## aluminum titanium hafnium oxide glass (Al0.59Ti0.29Hf0.12O1.705)
r2SCAN+rVV10 results
remark: a learned potential made the glass
minimum thermal conductivity at room temperature (Cahill-Pohl model): 1.2 W m⁻¹ K⁻¹
Cahill–Pohl κ_min in the high-temperature limit: 1.5 W m⁻¹ K⁻¹
longitudinal wave velocity: 6.53 km/s
transverse sound speed c_T: 3.45 km/s

## amorphous Si39Bi33Pb28 oxide
r2SCAN+rVV10 results
remark: a learned potential made the glass
minimum thermal conductivity at room temperature (Cahill-Pohl model): 0.53 W m⁻¹ K⁻¹
Cahill–Pohl κ_min in the high-temperature limit: 0.55 W m⁻¹ K⁻¹
longitudinal wave velocity: 3.04 km/s
transverse sound speed c_T: 1.66 km/s

## indium tin silicon oxide glass (In0.6Sn0.24Si0.16O1.7)
r2SCAN+rVV10 results
remark: a learned potential made the glass
minimum thermal conductivity at room temperature (Cahill-Pohl model): 0.90 W m⁻¹ K⁻¹
Cahill–Pohl κ_min in the high-temperature limit: 1.0 W m⁻¹ K⁻¹
longitudinal wave velocity: 4.93 km/s
transverse sound speed c_T: 2.50 km/s

## amorphous Si94Ca6 oxynitride with 27% N
r2SCAN+rVV10 results
remark: a learned potential made the glass; the cells have voids
minimum thermal conductivity at room temperature (Cahill-Pohl model): 1.2 W m⁻¹ K⁻¹
Cahill–Pohl κ_min in the high-temperature limit: 1.4 W m⁻¹ K⁻¹
longitudinal wave velocity: 6.64 km/s
transverse sound speed c_T: 3.94 km/s

## Si33.5Zr4.6O33.4N28.5 glass
r2SCAN+rVV10 results
remark: a learned potential made the glass
minimum thermal conductivity at room temperature (Cahill-Pohl model): 1.3 W m⁻¹ K⁻¹
Cahill–Pohl κ_min in the high-temperature limit: 1.7 W m⁻¹ K⁻¹
longitudinal wave velocity: 7.70 km/s
transverse sound speed c_T: 4.39 km/s

## amorphous Hf74Al18La8 oxide
r2SCAN+rVV10 results
remark: a learned potential made the glass
minimum thermal conductivity at room temperature (Cahill-Pohl model): 0.92 W m⁻¹ K⁻¹
Cahill–Pohl κ_min in the high-temperature limit: 1.0 W m⁻¹ K⁻¹
longitudinal wave velocity: 4.81 km/s
transverse sound speed c_T: 2.51 km/s

## Se-S-Ga glass (30 at.% S and 8 at.% Ga, balance Se)
r2SCAN+rVV10 results
remark: a learned potential made the glass; its conductivities tend to be high
minimum thermal conductivity at room temperature (Cahill-Pohl model): 0.27 W m⁻¹ K⁻¹
Cahill–Pohl κ_min in the high-temperature limit: 0.27 W m⁻¹ K⁻¹
longitudinal wave velocity: 2.22 km/s
transverse sound speed c_T: 1.20 km/s

## (Hf0.65Ti0.35)O2 glass
r2SCAN+rVV10 results
remark: a learned potential made the glass
minimum thermal conductivity at room temperature (Cahill-Pohl model): 1.0 W m⁻¹ K⁻¹
Cahill–Pohl κ_min in the high-temperature limit: 1.1 W m⁻¹ K⁻¹
longitudinal wave velocity: 5.07 km/s
transverse sound speed c_T: 2.70 km/s

## SiTe9 glass
r2SCAN+rVV10 results
remark: a learned potential made the glass; its conductivities tend to be high
minimum thermal conductivity at room temperature (Cahill-Pohl model): 0.22 W m⁻¹ K⁻¹
Cahill–Pohl κ_min in the high-temperature limit: 0.22 W m⁻¹ K⁻¹
longitudinal wave velocity: 2.11 km/s
transverse sound speed c_T: 1.14 km/s

## Ta-Ga-O glass (cation ratio Ta:Ga = 79:21)
r2SCAN+rVV10 results
remark: a learned potential made the glass
minimum thermal conductivity at room temperature (Cahill-Pohl model): 0.77 W m⁻¹ K⁻¹
Cahill–Pohl κ_min in the high-temperature limit: 0.82 W m⁻¹ K⁻¹
longitudinal wave velocity: 3.99 km/s
transverse sound speed c_T: 2.24 km/s

## amorphous Bi61Al32Ge7 oxide
r2SCAN+rVV10 results
remark: a learned potential made the glass
minimum thermal conductivity at room temperature (Cahill-Pohl model): 0.58 W m⁻¹ K⁻¹
Cahill–Pohl κ_min in the high-temperature limit: 0.61 W m⁻¹ K⁻¹
longitudinal wave velocity: 3.24 km/s
transverse sound speed c_T: 1.79 km/s

## amorphous Hf93La7 oxide
r2SCAN+rVV10 results
remark: a learned potential made the glass
minimum thermal conductivity at room temperature (Cahill-Pohl model): 0.88 W m⁻¹ K⁻¹
Cahill–Pohl κ_min in the high-temperature limit: 0.97 W m⁻¹ K⁻¹
longitudinal wave velocity: 4.65 km/s
transverse sound speed c_T: 2.40 km/s

## B0.9N0.1:H glass (30 at.% H, 1.746 g/cc)
r2SCAN+rVV10 results
remark: a learned potential made the glass
minimum thermal conductivity at room temperature (Cahill-Pohl model): 1.8 W m⁻¹ K⁻¹
Cahill–Pohl κ_min in the high-temperature limit: 2.9 W m⁻¹ K⁻¹
longitudinal wave velocity: 9.35 km/s
transverse sound speed c_T: 5.55 km/s

## Se-Ge-Ga glass (20 at.% Ge and 5 at.% Ga, balance Se)
r2SCAN+rVV10 results
remark: a learned potential made the glass; its conductivities tend to be high
minimum thermal conductivity at room temperature (Cahill-Pohl model): 0.25 W m⁻¹ K⁻¹
Cahill–Pohl κ_min in the high-temperature limit: 0.26 W m⁻¹ K⁻¹
longitudinal wave velocity: 2.14 km/s
transverse sound speed c_T: 1.18 km/s

## zinc gallium indium tungsten oxide glass (Zn0.46Ga0.23In0.17W0.14O1.48)
r2SCAN+rVV10 results
remark: a learned potential made the glass
minimum thermal conductivity at room temperature (Cahill-Pohl model): 0.83 W m⁻¹ K⁻¹
Cahill–Pohl κ_min in the high-temperature limit: 0.90 W m⁻¹ K⁻¹
longitudinal wave velocity: 4.30 km/s
transverse sound speed c_T: 2.26 km/s

## amorphous Si64B36 at 2.424 g/cm³
r2SCAN+rVV10 results
remark: a learned potential made the glass
minimum thermal conductivity at room temperature (Cahill-Pohl model): 1.3 W m⁻¹ K⁻¹
Cahill–Pohl κ_min in the high-temperature limit: 1.7 W m⁻¹ K⁻¹
longitudinal wave velocity: 8.62 km/s
transverse sound speed c_T: 4.99 km/s